compound & symmetry & system & theory & phonon thermal conductivity along the a axis [W m-1 K-1] & lattice thermal conductivity along the b axis [W m-1 K-1] & κL along c [W m-1 K-1] \\
\hline
Mg2GaCr3S8 & R-3m, No. 166 & at 600 K & DFT-r2SCAN & 5.2 & 5.2 & 4.8 \\